Computed values

With MACE-MPA-0 (machine-learned potential), we obtain for a neutral vacant Se site (VSe) in a sheet of nickel selenide NiSe2 (36-atom host supercell, Se-rich regime) a defect formation energy of 0.8 eV.
With TM, we obtain for a neutral vacant Ge site (VGe) (site 1 of 3) in strontium germanide SrGe2 in Pnma (24-atom host supercell, Ge-rich regime) (remark: doubtful: it includes the strain energy of another functional's geometry) a defect formation energy of 1.7 eV.
With rev-vdW-DF2, we obtain for a neutral vacant Sr site (VSr) in intermetallic SrAl12 in I4/mmm (52-atom host supercell, Al-rich regime) (remark: doubtful: it includes the strain energy of another functional's geometry) a defect formation energy of 1.5 eV.
With DFT (PBEsol), we obtain for a neutral vacant C site (Va_C) (next to 3 Hf and 3 V) in hafnium vanadium aluminum carbide HfV3Al2C2 in P3m1 (32-atom simulation cell, with respect to the elemental phases) a defect formation energy of 2.7 eV.